## non-crystalline HfO2 with 6.7 surface OH groups per square nanometer, reaction Hf(NEtMe)4 → HfC12H32N4(H)* (in which the surface's O-H bond parts, with what it took from the surface in brackets; Hf(NEtMe)4 = tetrakis(ethylmethylamido)hafnium) at a full inhibitor layer of butylphosphonic acid (bound by BuPO3H2 + OH* → PC4H10O3* + H2O; 3.3 per nm²), less one molecule per cell,, 10 Pa gas pressure, 1.19 nm² cell
transition-state theory on optB88-vdW//r²SCAN+rVV10 results
remark: not checked against measurements; from a constrained structure, not a true saddle; one patch of a glass that a learned potential made; the product can fall back, so it assumes a further step that takes 1 s; with estimated vibrations
log10 of the site-normalized net reaction rate in s⁻¹ at 150 °C, with competing channels neglected: 3.6
log10 of the site-normalized net reaction rate in s⁻¹ at 250 °C, with competing channels neglected: 2.4
log10 of the site-normalized net reaction rate in s⁻¹ at 350 °C, with competing channels neglected: -0.7